SCAN+rVV10 predicts that NbGa5Se9 (space group P1) (close dopant pair) (remark: doubtful: it includes the strain energy of another functional's geometry) has an interaction energy of the pair (negative for attraction) of -0.673 eV.
DFT-PBEsol gives a neutral Ti_Bi center in TiPd6Bi (space group P4/mmm) (32-site supercell, all Δμ = 0 relative to the elemental phases) a defect formation energy of -1.5 eV.
DFT-r2SCAN gives a S_N center in CsCdN3O6 (space group R3) (8.33% S-doped) a calculated widest gap near the Fermi level of 1.287 eV and a calculated gap between filled and empty levels of 1.287 eV.
DFT-PBEsol predicts that the (11-20) Zr2SbP surface (space group P63/mmc) (3.8 Å slab) has a work function of 4.6 eV.